{"formula": "F/H-terminated GaN(10-10) (F on every top Ga, H on every top N) in which 1.0 N nm⁻² have each been exchanged for 3 F", "case": "A = 0.99 nm² per surface cell", "xc": "HSE06//r2SCAN+rVV10", "remark": "a rebuilt layer, which a real surface needn't reach", "vacuum-level shift ΔE_vac from the unmodified surface, with the slab-interior potential as reference [eV]": 0.33}
{"formula": "HCl-dosed β-Si3N4(0001) with 6.0 nm⁻² OH and 6.0 nm⁻² NH, at HCl coverage 1.3 nm⁻²", "case": "A = 1.50 nm² per surface cell", "xc": "RPBE//r2SCAN+rVV10", "remark": "a rebuilt layer, which a real surface needn't reach; the starting surface has a lower form", "vacuum-level shift ΔE_vac from the unmodified surface, with the slab-interior potential as reference [eV]": 0.05}
{"formula": "initially bare tetragonal SrTiO3(001), TiO2-ended, after replacing 5.0 O per nm² by S", "case": "A = 1.21 nm² per surface cell", "xc": "r2SCAN+rVV10", "remark": "a rebuilt layer, which a real surface needn't reach", "vacuum-level shift ΔE_vac from the unmodified surface, with the slab-interior potential as reference [eV]": 0.85}
{"formula": "hydroxylated (0001) face of hexagonal-phase La2O3 in a rearranged configuration with OH, after adsorbing 6.7 molecules of HCl per square nanometer", "case": "A = 1.20 nm² per surface cell", "xc": "RPBE//r2SCAN+rVV10", "remark": "a rebuilt layer, which a real surface needn't reach", "vacuum-level shift ΔE_vac from the unmodified surface, with the slab-interior potential as reference [eV]": 2.02}
{"formula": "H-terminated 4H-SiC(000-1) (one H per top C atom) after adsorption of 12.2 O per nm²", "case": "A = 0.98 nm² per surface cell", "xc": "r2SCAN+rVV10", "remark": "a rebuilt layer, which a real surface needn't reach; on the hexagonally stacked one of this polytype's two terraces; this method missed its lab check on level shifts", "vacuum-level shift ΔE_vac from the unmodified surface, with the slab-interior potential as reference [eV]": 0.23}
{"formula": "fluorinated anatase-phase TiO2(101) with 5.2 and 5.2 nm⁻² of terminal and bridging F respectively, after replacing 5.2 nm⁻² O by 2 F each", "case": "A = 1.16 nm² per surface cell", "xc": "rev-vdW-DF2//r2SCAN+rVV10", "remark": "a rebuilt layer, which a real surface needn't reach", "vacuum-level shift ΔE_vac from the unmodified surface, with the slab-interior potential as reference [eV]": 0.02}
{"formula": "diamond(100)-(2×1), with one H on each dimer atom, after replacing 7.9 H per nm² by Br", "case": "A = 1.01 nm² per surface cell", "xc": "r2SCAN+rVV10", "remark": "this method missed its lab check on level shifts", "vacuum-level shift ΔE_vac from the unmodified surface, with the slab-interior potential as reference [eV]": 2.07}
{"formula": "clean In0.5Ga0.5As(110) surface after uptake of 4.1 Cl atoms/nm²", "case": "A = 1.46 nm² per surface cell", "xc": "r2SCAN+rVV10", "remark": "a rebuilt layer, which a real surface needn't reach; the alloy is an ordered stand-in; this method missed its lab check on level shifts", "vacuum-level shift ΔE_vac from the unmodified surface, with the slab-interior potential as reference [eV]": 1.25}
{"formula": "hydroxylated m-ZrO2(001) [7.5 bridging OH nm⁻², 5.6 OH nm⁻² → Cl]", "case": "A = 1.07 nm² per surface cell", "xc": "r2SCAN+rVV10", "vacuum-level shift ΔE_vac from the unmodified surface, with the slab-interior potential as reference [eV]": 0.96}
{"formula": "H-saturated Ge(110) (one H bonded to each top Ge atom) after 0.7 HCl per nm² have been adsorbed", "case": "A = 1.36 nm² per surface cell", "xc": "rev-vdW-DF2//r2SCAN+rVV10", "remark": "a rebuilt layer, which a real surface needn't reach; r2SCAN+rVV10 missed its lab check on level shifts", "vacuum-level shift ΔE_vac from the unmodified surface, with the slab-interior potential as reference [eV]": 0.25}